First-principles data

## Ti3PtSi4 in Pm
DFT-PBEsol results
electronic DOS in a window of about ±0.2 eV centered on the Fermi energy: 0.640 states/eV per atom